Simulation summary

Compound, Space group, Functional, Formation energy from the elements [eV per atom]
MoAlGe, "Fdd2, #43", revTPSS, -0.34